Compound & Space group & Case & Theory & Result \\
\hline
ZrCoGe2 & P4/nmm & - & DFT-r2SCAN & ρ 7.664 g/cm3; mean nearest-neighbor separation 2.542 angstrom; a-axis lattice constant 3.780 angstrom; c lattice constant 8.959 angstrom; average Zr-site bond length (12 nearest neighbors) 2.894 angstrom \\
ZrGe & F-43m & - & DFT-r2SCAN & ρ 4.746 g/cm3; mean nearest-neighbor separation 2.650 angstrom; a-axis lattice constant 6.121 angstrom; shortest Zr nearest-neighbor distance 2.650 angstrom \\
V8Ag & I4/mmm & - & DFT-r2SCAN & ρ 6.922 g/cm3; mean nearest-neighbor separation 2.531 angstrom; a-axis lattice constant 8.967 angstrom; c lattice constant 3.076 angstrom; average Ag-site bond length (14 nearest neighbors) 2.848 angstrom \\
V7Ir & I4/mmm & - & DFT-r2SCAN & ρ 8.627 g/cm3; mean nearest-neighbor separation 2.554 angstrom; a-axis lattice constant 4.209 angstrom; c lattice constant 11.92 angstrom; average Ir-site bond length (8 nearest neighbors) 2.588 angstrom \\
Co3AuSn2 & P-3m1 & spins alternating (11-20) planes & DFT-PBEsol & ρ 11.87 g/cm3; mean nearest-neighbor separation 2.577 angstrom \\
ZrAuAg & I4mm & - & DFT-r2SCAN & ρ 11.68 g/cm3; mean nearest-neighbor separation 2.891 angstrom; a-axis lattice constant 3.564 angstrom; c lattice constant 8.865 angstrom; average Zr-site bond length (10 nearest neighbors) 2.934 angstrom \\
Ba6W3O14 & P3 & - & DFT-r2SCAN & ρ 6.360 g/cm3; mean nearest-neighbor separation 2.083 angstrom; a-axis lattice constant 9.704 angstrom; c lattice constant 5.121 angstrom; avg. 1NN shell distance (W site) 1.892 angstrom \\
Ga3AuO6 & P-1 & - & DFT-PBEsol & ρ 7.637 g/cm3; mean nearest-neighbor separation 1.903 angstrom; a-axis lattice constant 3.083 angstrom; lattice constant b 5.194 angstrom; c lattice constant 7.053 angstrom; avg. 1NN shell distance (Ga site) 2.172 angstrom \\
La2TiAlSe6 & Fm-3m & - & DFT-r2SCAN & ρ 5.710 g/cm3; mean nearest-neighbor separation 2.654 angstrom; a-axis lattice constant 9.870 angstrom; average Ti-site bond length (6 nearest neighbors) 2.497 angstrom \\
LiHoO2 & R-3m & - & DFT-PBEsol & ρ 7.150 g/cm3; mean nearest-neighbor separation 2.267 angstrom; a-axis lattice constant 3.319 angstrom; c lattice constant 14.89 angstrom; average Li-site bond length (6 nearest neighbors) 2.316 angstrom \\
Ti2MoTe6 & P-6m2 & - & r2SCAN+rVV10 & ρ 6.291 g/cm3; mean nearest-neighbor separation 2.766 angstrom; a-axis lattice constant 3.679 angstrom; c lattice constant 21.55 angstrom; average Ti-site bond length (6 nearest neighbors) 2.774 angstrom \\
Ag2P2S7 & C2/m & - & DFT-r2SCAN & ρ 3.338 g/cm3; mean nearest-neighbor separation 2.108 angstrom; a-axis lattice constant 9.053 angstrom; lattice constant b 10.32 angstrom; c lattice constant 5.684 angstrom; conventional unit-cell parameter β 109.9 degrees \\
SrAu2GaAl & I-4m2 & - & DFT-r2SCAN & ρ 8.905 g/cm3; mean nearest-neighbor separation 2.756 angstrom; a-axis lattice constant 4.374 angstrom; c lattice constant 11.27 angstrom; average Au-site bond length (5 nearest neighbors) 2.644 angstrom \\
Zr3Pt4Sb2As2 & I-42m & - & DFT-r2SCAN & ρ 9.906 g/cm3; mean nearest-neighbor separation 2.665 angstrom; a-axis lattice constant 6.359 angstrom; c lattice constant 12.00 angstrom; average Pt-site bond length (7 nearest neighbors) 2.692 angstrom \\
Li2CAs2 & I4/mmm & - & DFT-PBEsol & ρ 2.219 g/cm3; mean nearest-neighbor separation 2.128 angstrom; a-axis lattice constant 5.122 angstrom; c lattice constant 10.02 angstrom; avg. 1NN shell distance (As site) 1.770 angstrom \\
RuRhNiIr & Cmm2 & - & DFT-PBEsol & ρ 14.18 g/cm3; mean nearest-neighbor separation 2.538 angstrom; a-axis lattice constant 2.649 angstrom; lattice constant b 4.515 angstrom; c lattice constant 8.906 angstrom; average Ir-site bond length (10 nearest neighbors) 2.643 angstrom \\